DFT results

OH-terminated amorphous SiO2 (4.1 OH nm⁻²), reaction [C2H3O2]* + WF6 → F* + [C2H3O2]WF5 at a full inhibitor layer of acetic acid (bound by AcOH + OH* → C2H3O2* + H2O; 3.4 per nm²), less one molecule per cell,, in-plane cell area 1.45 nm² by ωB97M-V//r2SCAN+rVV10 (remark: not checked against measurements; one patch of a glass that a learned potential made; the slab has a lower form) => reaction energy to the adsorbed products, relative to the separated reactants -0.96 eV, ΔE, separated reactants → separated products 0.04 eV
hexagonal gallium(III) nitride, defect pair of P on the N site and F at an interstitial site, charge 0, spin 1/2, about Cs symmetry, nucleus: P with 1 F at 2.07 Å and 4 Ga at 2.25 to 2.35 Å, part of the defect and with the most spin by hybrid DFT (HSE06) (remark: this charge is never the stable one) => site spin magnetisation (Voronoi-cell integration) 0.403 electrons, s-projected spin magnetization within the atom's PAW sphere 0.013 electrons, atomic p spin population ρ_p (PAW sphere) 0.253 electrons, N_d↑ − N_d↓ in the atom's PAW sphere 0.017 electrons
gaseous Si(iPr)F3, name: trifluoro(isopropyl)silane by binary-encounter-Bethe (BEB) theory on Hartree-Fock orbitals with an ωB97M-V threshold (remark: not checked against measurements) => electron-impact TICS at 100 eV 12.2 Å², electron-impact TICS at 200 eV 10.4 Å², electron-impact TICS at 500 eV 6.48 Å², electron-impact TICS at 1000 eV 4.03 Å²
Si3N4 (amorphous), one H2 molecule, migration bottleneck of one amorphous cell, 4 Si and 4 N in the ring, nearest atom of the unperturbed glass 1.8 Å from the centre, shortest contact H···Si = 1.87 Å, at the saddle point by r2SCAN+rVV10 (remark: a learned potential made the glass; for the intact gas, which may also react with the glass) => net molecular charge (Bader) -0.10 e, bond distance within the molecule 0.746 Å, largest single-atom displacement of the glass network 0.28 Å, distortion energy of the glass matrix 0.59 eV
amorphous phase of In-Ga-Zn-O with 10:1:1 cation stoichiometry, In atom (bonded to 6 O at 2.10 to 2.26 Å) (the higher in coupling of 2 such), quenched structure 1, no defects by r2SCAN with semicore states (remark: such values missed their lab check, which had only other elements; a learned potential made the glass) => QCC C_Q for In-115 206 MHz
disilicon dinitride oxide (Si2N2O) in Cmc2_1, defect pair of a N antisite on the O site and H at an interstitial site, charge 0, Cs symmetry, local vibrational mode: the highest of 2, mainly a stretch of N-H by PBEsol at r2SCAN's lattice => harmonic wavenumber 3419 1/cm
the gas-phase ion-pair formation e⁻ + AsFCl2 → AsCl2⁺ + F⁻ + e⁻ by CCSD(T)//ωB97X-D3(BJ) (remark: not checked against measurements) => thermochemical onset at 0 K 9.82 eV
t-phase HfO2 (P42/nmc) with 6.25% Er (cation-site basis) and 1.56% compensating O vacancies (O-site basis), on a (001) polar-phase template at 0% epitaxial strain, in its own energetically favored orientation, one Hf30Er2O63 quasirandom configuration by r2SCAN+rVV10 (remark: not checked against measurements; the tetragonal cell is distorted, and is tetragonal only on average) => shortest pseudocubic lattice parameter 5.032 Å, intermediate pseudocubic lattice parameter 5.079 Å, longest pseudocubic axis 5.244 Å
the reaction cyclo[C(CH(CH3)2)CHCHC(CH3)(O)CHCH]* → cymene* + O* on Ru(10-11), cymene: p-cymene by r2SCAN+rVV10//rev-vdW-DF2 (remark: the same calculation in rev-vdW-DF2 missed its lab check) => forward barrier E_a,fwd, referenced to the adsorbed reactant 0.49 eV
the reaction CH2CH(CH)O* + O* → CH2CH(C)O* + OH* on Mo(321) by optB88-vdW//rev-vdW-DF2 (remark: not checked against measurements) => ΔE_r (each adsorbed species calculated separately) 0.13 eV
a free-standing (100) film of 8 cation layers cut from anatase (I41/amd) TiO2, 2×1 cell, with 4 HF taken up on each face per 72 Å² cell by PBEsol on r2SCAN+rVV10 geometries (remark: not checked against measurements) => surface formation energy (mean of both faces, relative to the crystal and free HF at 0 K) -0.44 J/m^2, integral adsorption energy per HF, starting from the uncovered film (negative for exothermic uptake) -1.276 eV
fluorinated silica glass (SiOF) at 7 at.% F (simulated as Si36F8O68), one H2O molecule by transition-state theory on r2SCAN+rVV10 (remark: not checked against measurements; the glass is a bond-switching model; may hold only below about 10^4 Pa; uncertain by an order of magnitude or more; a real film may be far more permeable; in some cells one of the path's saddles is unconfirmed, so the barrier may be too low) => log10 permeability in mol/(m s Pa) at 25 °C (dilute-gas limit, median of 5 cells) -14.8
bare Al(100), recoil ejection of Al from the surface, kick along the outward normal to the Al atom, which has 8 Al-Al bonds to the surface and is outermost, 1.27 nm² cell at 0 K by r2SCAN molecular dynamics (remark: this method missed its lab check on differences between elements' cohesive energies; from the kinematics of one elastic head-on hit from behind, so not a sputtering threshold) => incident He ion energy E_i at which T_max reaches the recoil threshold 9.61 eV, incident Ne ion energy E_i at which T_max reaches the recoil threshold 4.42 eV, incident Ar ion energy E_i at which T_max reaches the recoil threshold 4.50 eV, incident Kr ion energy E_i at which T_max reaches the recoil threshold 5.87 eV, incident Xe ion energy E_i at which T_max reaches the recoil threshold 7.65 eV, minimum incident electron energy to transfer the threshold recoil energy 50.7 keV
NiSi in Pnma, free-standing 1.11 nm thick (001) film, 16 atomic layers, both faces Si-terminated and cut 0.59 Å above the next Ni layer by DFT (r2SCAN) (remark: not checked against measurements) => E − E_bulk per atom at 0 K 0.273 eV atom⁻¹, (E − E_bulk)/A at 0 K (A the nominal surface area) 2.05 J/m^2
freestanding SnO2 thin film with (100) surfaces and 4 cation layers derived from the orthorhombic α-PbO2-type structure (Pbcn), Miller indices referred to a 4.7 × 5.7 × 5.2 Å cell, clean surface by r2SCAN+rVV10 (remark: not checked against measurements) => average bond length of 2-fold coordinated surface O 1.98 Å, average Bader charge on surface O atoms bonded to 2 cations -1.15 e, average bond length of 3-fold coordinated surface O 2.04 Å, average Bader charge on surface O atoms bonded to 3 cations -1.29 e
gas-phase reaction SeF2⁻ → SeF + F⁻ by ωB97M-V//ωB97X-D3(BJ) (remark: not checked against measurements) => energy change on dissociation at 0 K 2.29 eV
amorphous Si4O5N2, one HF molecule by r2SCAN on r2SCAN+rVV10 geometries (remark: not checked against measurements; a learned potential made the glass; for the intact gas, which may also react with the glass) => solution energy at the most stable site (relative to the free gas, negative if bound, median of 5 cells) -0.43 eV
amorphous InGaZnO4 of low density (5.53 g/cm³), O atom (bonded to 1 In, 1 Ga and 2 Zn; 3.04 Å from the defect) at interstitial H (charge -1; as a hydroxyl; nearest metals Ga at 2.3 Å, Zn at 2.6 Å, In at 2.8 Å, In at 2.8 Å and Zn at 2.9 Å) by DFT (r2SCAN) (remark: such values missed their lab check; a learned potential made the glass; it may ionize in a larger cell; metals trap two of the electrons, and in HSE06 such forms are almost never as stable as charge +1; includes a lasting rearrangement of the glass) => C_Q(¹⁷O) -2.70 MHz, asymmetry parameter η of the electric field gradient tensor 0.70
HfO2(-111) (monoclinic, hydroxylated, 2.3 terminal OH nm⁻² + 2.3 bridging OH nm⁻²), Hf atom (in Cl2Hf; bonded to 2 Cl, and to 2 O of the surface) of the adsorbed product of the step O-H* + O-HfCl3* → (O)2HfCl2* + HCl (earlier: HfCl4 binds at O-H and loses Cl as HCl), 0.76 nm⁻² coverage by r2SCAN ΔSCF on r2SCAN+rVV10 geometries (remark: its lab check passed, but had no case like this; its calibration, in a metal, may not carry over; the product may have lower forms; less sure for a transition metal in a compound) => BE(Hf 4f7/2) relative to E_vac of the surface prior to adsorption (single-line experimental calibration) 21.74 eV
gas-phase dissociative electron attachment e⁻ + SiMe2(SiH3) → SiMe(SiH3)⁻ + CH3 by B2GP-PLYP-D3(BJ)//ωB97X-D3(BJ) (remark: not checked against measurements) => thermochemical onset at 0 K 1.60 eV
Cl/Ag(111) with 1.2 Cl atoms nm⁻² adsorbed on the originally clean surface, reaction HCl(g) → Cl(surface) + 1/2 H2(g), 0.86 nm² slab cell by r2SCAN+rVV10 (remark: this method missed its lab check) => integral reaction energy at this coverage, averaged from zero coverage -1.08 eV
F replacing one Ni atom at a depth of 4.4 Å in Ni-terminated δ-Ni2Si(100), lattice parameters b < a < c by BEEF-vdW on rescaled rev-vdW-DF2 geometries (remark: the same calculation in rev-vdW-DF2 missed its lab check on pure metals; the clean slab may be magnetic) => substitution energy with F referenced to HF(g) − ½ H2(g) and Ni to ferromagnetic bulk Ni 3.19 eV
pair of neutral Fe and Pt atoms in vacuum, lowest state found, E_int/V_nn, with V_nn the nuclear repulsion energy by scalar-relativistic r2SCAN (remark: not checked against measurements; lacks spin-orbit coupling, which matters here) => screening function Φ(R = 1 Å) 0.00495, screening function Φ(R = 1.1 Å) 0.00329, screening function Φ(R = 1.2 Å) 0.00218, screening function Φ(R = 1.3 Å) 0.00142, screening function Φ(R = 1.4 Å) 0.000886, screening function Φ(R = 1.5 Å) 0.000501
clean TiN(100) surface, reaction [C4H9S]* + Mo(C6H6)2 → [C4H9S]Mo(C6H6)* + C6H6 at a full inhibitor layer of butanethiol (bound by BuSH → C4H9S* + ½ H2; 5.6 per nm²), less one molecule per cell,, surface cell area 1.78 nm², p = 10 Pa by transition-state theory on r2SCAN+rVV10 (remark: not checked against measurements; a structure isn't fully relaxed; from a constrained structure, not a true saddle; other bonds change too; the reference layer relaxed to a lower form; with estimated vibrations) => log10(net TOF / s⁻¹) at 150 °C, without competing reactions -34.6, log10(net TOF / s⁻¹) at 250 °C, without competing reactions -28.1, log10(net TOF / s⁻¹) at 350 °C, without competing reactions -23.6
an intermediate of the gas-phase ligand exchange IrCl(CO)3 + BH3 → IrH(CO)3 + BH2Cl, singlet, with both the old and the new bonds by PBE0-D3(BJ)//ωB97X-D3(BJ) (remark: not checked against measurements) => H_rel (298 K, separated reactants as zero) -98.1 kJ/mol
Si(110), with one H on each top Si atom, O atom (in C5H9O2; bonded to C, and to Si of the surface; accepting an H bond from O) of reacted acetylacetone (enol) (turned into C5H9O2 (with H from the slab, on Si)), coverage 0.80 per nm² by HSE06 ΔSCF on r2SCAN+rVV10 geometries (remark: other products may be lower) => BE(O 1s) relative to E_vac of the surface prior to adsorption (single-line experimental calibration) 536.15 eV
reaction Ir(EtCp)(cod)(g) + Al(CH3CH(CH2)CH3)3(g) → IrAl(s) + cyclo[C(CCH2)CHCHCHCH](g) + 1/2 CH2CHCCH(g) + 6 CH3CCH(g) + 8 H2(g), cod: 1,5-cyclooctadiene by optB88-vdW//rev-vdW-DF2 (remark: this method missed its lab check, putting depositions too far uphill) => ΔE_elec of reaction 17.25 eV, Δ_rG at 200 °C, p_i = 1 bar for every gas 5.04 eV, Δ_rG at 300 °C, p_i = 1 bar for every gas 2.96 eV, Δ_rG at 400 °C, p_i = 1 bar for every gas 0.88 eV
substitutional Mn on Al sites at the Σ5 (310)[001] STGB in L1₂ Al3Sc, solute coverage 1.89 atoms/nm² by DFT (LDA) => Mn impurity moment 1.90 μB
(Ca, Zr)-codoped w-GaN with Ca on 25% and Zr on 25% of cation sites, fully relaxed Ga24Ca12Zr12N48 supercell, one special quasi-random structure by DFT (r2SCAN) (remark: not checked against measurements) => static dielectric constant in the c-plane, strain-clamped 11.94, static relative permittivity ε_r along c at constant strain 14.92
V_O near the a-HfO2/a-InGaZn4O7 interface, d = 4.0 Å from interface 2 into a-InGaZn4O7, first shell 1 Ga / 2 Zn by TASK (remark: one site in one model; a metastable level in HSE06; the glass itself may hold the carrier; includes a wider rearrangement of the stack; not converged with the cell's size; a lower structure may be missing; the same calculation in HSE06 missed its lab check) => (+2/+1) charge transition level above the VBM of amorphous InGaZn4O7 2.07 eV
reaction RuO4* → RuO3* + O* on Al-terminated RuAl(100) precovered with 2.8 CH3CH(CH2)CH3 per nm², slab cell with a surface area of 1.07 nm² by RPBE//rev-vdW-DF2 (remark: the barrier may be too high, as the path starts above the reactants' lowest state; no saddle, and the path may rise further) => maximum energy along the proposed reaction path, relative to the gas-phase reactant -4.40 eV
freestanding (100)-oriented Hf0.5Zr0.5O2 thin film 8 cation layers thick, cut from the ferroelectric orthorhombic Pca2_1 phase, [001] polar axis, Hf and Zr on alternating atomic planes, H2O adsorbed on both surfaces at 2 per 26 Å² each by r2SCAN+rVV10 (remark: not checked against measurements) => average M–O_2c bond length on the negative polar face 2.01 Å, mean Bader charge on O atoms coordinated to 2 cations on the negatively poled surface -1.26 e, average M–O_3c bond length on the negative polar face 2.13 Å, mean Bader charge on O atoms coordinated to 3 cations on the negatively poled surface -1.34 e, ⟨d(M–OH)⟩ for μ_2-OH on the P− face 2.20 Å, average Bader charge q_B of OH bridging 2 cations on the negatively polarised face -0.70 e